First-principles data

DFT (r2SCAN) predicts that a V_Ta (q = 0) center in Cu3TaSe3S [R3m] (Ta-rich) has a defect formation energy of 5.64 eV.